GeSc$_{2}$SeTe$_{3}$ (#44)
functional: DFT-LDA
lattice constant a: 5.647 Å
lattice constant b: 5.735 Å
lattice constant c: 11.10 Å
density: 5.766 g/cm³
mean distance to the nearest neighbour: 2.728 Å
shortest distance from Ge to its first shell of neighbours: 2.568 Å

HfPtS4 (P2/m)
functional: optB88-vdW
electron effective mass: 0.41 m_e

O$_{8}$Ti$_{3}$Zr (#3), +1.6% [001] uniaxial strain, lateral dimensions fixed
functional: rigid-ion Morse (force field)
energy relative to the unstrained cell: 3.462 meV/atom
uniaxial stress, positive in tension: 6.260 GPa

Ag$_{2}$Cu$_{3}$NiSi$_{2}$ (#160), under 3 GPa
functional: DFT-LDA
density of states within about 0.2 eV of the Fermi level: 0.343 states/eV per atom

Ba$_{3}$O$_{9}$SnTiZr (#38)
functional: DFT (PBE)
formation energy: -2.85 eV/atom

Ge$_{2}$SiSn (#115)
functional: DFT-LDA
remark: doubtful: the gap is so narrow that the bands may be crossed or inverted
theoretical smallest direct gap: 0.064 eV

O$_{3}$SiSn (#155)
functional: r2SCAN meta-GGA
remark: doubtful: it includes the strain energy of another functional's geometry
formation energy: -1.77 eV/atom

LuNiFeO4 (R3m)
functional: PET-OMat-S (machine-learned potential)
bulk modulus: 151 GPa